Computed values

With Boltzmann equation in PET-MAD, on a structure that the potential relaxed and DFT didn't, we obtain for V2Zr2C3 in C2/m (temperature: 300) (remark: without scattering by electrons; metallic, and in good metals electrons carry most of the heat; the lattice part leaves out scattering by electrons, so may be too high) a lattice thermal conductivity along b at 300 K by the Boltzmann equation in a learned potential of 36.52 W/(m K) and a lattice thermal conductivity along c at 300 K by the Boltzmann equation in a learned potential of 21.22 W/(m K).